compound & symmetry & functional & remark & conduction-band effective mass [m_e] \\
\hline
Al$_{3}$Ga$_{4}$P$_{4}$As$_{3}$ & R3m, no. 160 & DFT-r2SCAN & doubtful & 0.40 \\
CdAg$_{2}$GeS$_{2}$Se$_{2}$ & Fmm2, no. 42 & LAK & - & 0.14 \\
RbLiGa2S4 & I-4 & DFT-PBEsol & - & 0.34 \\
perovskite potassium trifluorozincate & - & mBJ & - & 0.57 \\